ruthenium (P6₃/mmc), Cu_Ru-H_i pair, supercell size: 96 sites by RPBE on rescaled r²SCAN geometries (remark: not checked against measurements; only an order of magnitude, with no vibrational entropy) => log₁₀ K_pair at 100 °C (dilute-limit equilibrium ratio of pair concentration to the product of isolated-solute concentrations, all per host atom) 1.7, log₁₀ K_pair at 400 °C (dilute-limit equilibrium ratio of pair concentration to the product of isolated-solute concentrations, all per host atom) 1.4
molybdenum (Im3̄m), F_Mo–F_Mo pair (both F atoms off-center), supercell size: 108 sites by r²SCAN (remark: not checked against measurements; may include binding to the vacancy beside F; the two sharing one site, which wasn't tried, may be lower; the interaction reaches far, so further shells and periodic images may matter; only an order of magnitude, with no vibrational entropy) => log₁₀ K_pair at 100 °C (dilute-limit equilibrium ratio of pair concentration to the product of isolated-solute concentrations, all per host atom) 28.2, log₁₀ K_pair at 400 °C (dilute-limit equilibrium ratio of pair concentration to the product of isolated-solute concentrations, all per host atom) 15.4